Calculated properties

compound & symmetry & system & method & remark & result & lab value \\
\hline
cubic MnN & Fm-3m & - & HSE06 & not the ground state & mean density of states in a window of roughly ±0.4 eV centred on E$_{F}$ 0.281 states/eV per atom; spin polarization near the Fermi level 48.11 %; maximum site-projected spin moment 3.463 Bohr magnetons & MnN (θ, tetragonally distorted rocksalt, I4/mmm): ordered moment = 3.3 μB (for Mn, 298 K, neutron powder diffraction) \\
monoclinic Si$_{4}$GeCSn$_{2}$ & Pm & - & rSCAN & - & mean density of states in a window of roughly ±0.4 eV centred on E$_{F}$ 0.114 states/eV per atom & - \\
Pt3Pd2Zn4 & P-3m1 & neutral Pd vacancy, 36-atom cell & HSE06 & - & mean density of states in a window of roughly ±0.4 eV centred on E$_{F}$ 0.234 states/eV per atom & - \\
W2TiSiC4 & P3m1 & - & vdW-DF-cx & doubtful: the average over energy may be far from the value at the Fermi level itself, and can even change the other way & mean density of states in a window of roughly ±0.4 eV centred on E$_{F}$ 0.418 states/eV per atom & - \\
ZrMoS4 & P-3m1 & neutral S vacancy (site 3 of 4), 48-atom cell & HSEsol & - & mean density of states in a window of roughly ±0.4 eV centred on E$_{F}$ 0.207 states/eV per atom & - \\
rhombohedral Mn$_{2}$CrGeS$_{6}$ & R3 & - & r²SCAN & - & mean density of states in a window of roughly ±0.4 eV centred on E$_{F}$ 0.306 states/eV per atom; spin polarization near the Fermi level 44.98 %; maximum site-projected spin moment 3.892 Bohr magnetons & - \\
trigonal Zr$_{3}$FeAl$_{3}$Si$_{2}$ & P31m & - & LAK & - & mean density of states in a window of roughly ±0.4 eV centred on E$_{F}$ 0.567 states/eV per atom & - \\
tetragonal ordered Ag$_{3}$In$_{0.5}$Al$_{0.5}$ & P4/mmm & neutral Ag vacancy (next to 8 Ag and 4 Al), supercell size: 32 atoms & HSEsol & - & mean density of states in a window of roughly ±0.4 eV centred on E$_{F}$ 0.281 states/eV per atom & - \\
cubic TiAl$_{3}$ & - & Nb replacing Ti, 1/8 substitution & N12-SX & - & mean density of states in a window of roughly ±0.4 eV centred on E$_{F}$ 0.422 states/eV per atom & - \\
tetragonal Sc$_{2}$Ni$_{9}$Ga & P4/mmm & Zn replacing Ni (site 3 of 4), 1/36 substitution & PBEsol & - & mean density of states in a window of roughly ±0.4 eV centred on E$_{F}$ 0.915 states/eV per atom; spin polarization near the Fermi level -18.43 %; maximum site-projected spin moment 0.308 Bohr magnetons & - \\
VMo2S4 & P-1 & Cr substituting for V, 1 in 4 & HSE06 & doubtful: the cells may differ in a second way, such as a distortion that only some of them made, so their differences needn't come from the stated change & mean density of states in a window of roughly ±0.4 eV centred on E$_{F}$ 0.011 states/eV per atom & - \\
tetragonal CrMn$_{2}$Pt & P4/mmm & Cu replacing Mn, Cu doping level: 25% & PBEsol & doubtful & mean density of states in a window of roughly ±0.4 eV centred on E$_{F}$ 0.716 states/eV per atom; spin polarization near the Fermi level -46.65 %; total spin moment per cell 2.993 Bohr magnetons; maximum site-projected spin moment 2.853 Bohr magnetons & - \\
monoclinic Zn$_{2}$Ge$_{2}$TeSe & Pm & - & r²SCAN & doubtful: this method may have relaxed the cell to another structure than the given one & mean density of states in a window of roughly ±0.4 eV centred on E$_{F}$ 0.322 states/eV per atom; alloy formation enthalpy from the P3m1 parent compounds ZnGeTe and ZnGeSe 1.294 meV per atom & - \\
HfZrVS6 & R3 & neutral V vacancy, 36-atom cell & vdW-DF-C09 & - & mean density of states in a window of roughly ±0.4 eV centred on E$_{F}$ 0.369 states/eV per atom; total spin moment per cell 0.000 Bohr magnetons; maximum site-projected spin moment 0.000 Bohr magnetons & - \\
rhombohedral BaCu$_{3}$S$_{3}$ & R-3 & - & optB88-vdW & - & mean density of states in a window of roughly ±0.4 eV centred on E$_{F}$ 0.646 states/eV per atom & - \\
D88 Zr$_{5}$Si$_{3}$ & - & - & MS-PBEl & - & mean density of states in a window of roughly ±0.4 eV centred on E$_{F}$ 0.497 states/eV per atom & - \\